Calculations on MnMgB2O5(10-2) surface (space group P-1, No. 2) with r2SCAN+U yield an ionization energy of 5.5 eV.
With r2SCAN+rVV10, we obtain for AlRb6Sb3(10-1) surface (space group P2_1/m, No. 11) an ionization energy of 1.9 eV.
With DFT-r2SCAN, we obtain for the (010) surface of TlNbO4 (space group P2/c) an ionization energy of 7.2 eV.
With r2SCAN+rVV10, we obtain for SnHgAg2S4(010) surface (space group Pmn2_1, No. 31) an ionization energy of 5.6 eV.
With DFT-r2SCAN, we obtain for the (0001) surface of In2BP3O12 (space group P63/m) an ionization energy of 7.5 eV.
Calculations on barium calcium tungsten oxide(100) surface (space group I4/m, No. 87) with r2SCAN+rVV10 yield an ionization energy of 5.4 eV.
With DFT-r2SCAN, we obtain for the (001) surface of Ba3Sc2O6 (space group I4/mmm) an ionization energy of 4.0 eV.
With r2SCAN+rVV10, we obtain for ordered Mg0.8Zn0.2S(11-20) surface (space group R3m, No. 160) an ionization energy of 6.4 eV.
Calculations on the (100) surface of AgPN2 (space group I-42d) with r2SCAN+rVV10 yield an ionization energy of 5.6 eV.
Calculations on dirubidium pentafluoroaluminate(100) surface (space group P4/mmm, No. 123) with r2SCAN+rVV10 yield an ionization energy of 5.9 eV.
With r2SCAN+rVV10, we obtain for LaSbTe(101) surface (space group Pnma, No. 62) an ionization energy of 3.9 eV.
Calculations on TiMgDy2O6(111) surface (space group P2_1/c, No. 14) with DFT-r2SCAN (remark: 4f levels left out) yield an ionization energy of 6.6 eV.
Calculations on PdBaS2(110) surface (space group Cmcm, No. 63) with r2SCAN+rVV10 yield an ionization energy of 3.4 eV.
Calculations on silver disilicate(010) surface (space group P2/c, No. 13) with DFT-r2SCAN yield an ionization energy of 6.0 eV.
With DFT-r2SCAN, we obtain for Sn2Zn2As3N(001) surface (space group C2, No. 5) an ionization energy of 5.0 eV.
With DFT-r2SCAN, we obtain for ZnSr2S3(210) surface (space group Pnma, No. 62) an ionization energy of 4.7 eV.
With DFT-r2SCAN, we obtain for SnZn2Se4(101) surface (space group I-42m, No. 121) an ionization energy of 6.1 eV.
With r2SCAN+rVV10, we obtain for β-gallium monoselenide(0001) surface an ionization energy of 5.7 eV. In the lab, GaSe (phase not stated) shows an ionisation energy of 5.4 eV.
Calculations on Ga4GeAs2Te(102) surface (space group I-42m, No. 121) with r2SCAN+rVV10 yield an ionization energy of 5.0 eV.
With DFT-r2SCAN, we obtain for the (011) surface of NaErP2S6 (space group P-1) (remark: 4f levels left out) an ionization energy of 6.0 eV.
With DFT-r2SCAN, we obtain for ordered Cd0.2Zn0.8Se(120) surface (space group I-4, No. 82) an ionization energy of 6.0 eV.
With DFT-r2SCAN, we obtain for Sn3Mg2O8(10-10) surface (space group P6_3mc, No. 186) an ionization energy of 7.1 eV.
With DFT-r2SCAN, we obtain for MnSmCsSe3(010) surface (space group Cmcm, No. 63) (remark: 4f levels left out) an ionization energy of 3.0 eV.
With DFT-r2SCAN, we obtain for In2GeS(110) surface (space group I-42d, No. 122) an ionization energy of 5.0 eV.
With DFT-r2SCAN, we obtain for the (102) surface of CuNpS2 (space group P21/c) an ionization energy of 3.9 eV.
Calculations on BiCdSrH(102) surface (space group P4/nmm, No. 129) with r2SCAN+rVV10 yield an ionization energy of 3.5 eV.
With DFT-PBEsol, we obtain for BiAlCdTe(11-20) surface (space group R3m, No. 160) an ionization energy of 4.7 eV.
With DFT-r2SCAN, we obtain for PbK6Se4(10-10) surface (space group P6_3mc, No. 186) an ionization energy of 3.0 eV.
Calculations on the (001) surface of CaLaMgTaO6 (space group P21) with DFT-r2SCAN yield an ionization energy of 4.5 eV.
Calculations on Sr3Li4Si2N6(11-2) surface (space group C2/m, No. 12) with DFT-r2SCAN yield an ionization energy of 2.6 eV.
Calculations on CdAg2GeTe2Se2(100) surface (space group C2, No. 5) with DFT-r2SCAN yield an ionization energy of 5.1 eV.
With r2SCAN+rVV10, we obtain for SnTiTe4(010) surface (space group Cmc2_1, No. 36) an ionization energy of 4.6 eV.